Simulation summary

With GGA-PBEsol, we obtain for SrIn (Fdd2) (r2SCAN structure, axes c < a < b) a specific Sharvin conductance, (001) plane of 0.0718 ×10¹⁵ S/m², a specific Sharvin conductance, (100) plane of 0.117 ×10¹⁵ S/m², a specific Sharvin conductance, (010) plane of 0.0875 ×10¹⁵ S/m², a specific Sharvin conductance, (110) plane of 0.114 ×10¹⁵ S/m², a specific Sharvin conductance, (101) plane of 0.0994 ×10¹⁵ S/m² and a specific Sharvin conductance, (011) plane of 0.0764 ×10¹⁵ S/m².
Calculations on B3-type AlN with cation-site occupancies of 25% Ca and 12.5% V (relaxed lattice parameters and positions (zero stress), one Al30Ca12V6N48 SQS, no configurational averaging) with r2SCAN+rVV10 yield an ECN of N of 3.1 and an average bond length lav of N of 1.894 Å.